r2SCAN meta-GGA gives ZrTaAg (P4/nmm) a resistivity ρ at 300 K of 31.0 μΩ-cm.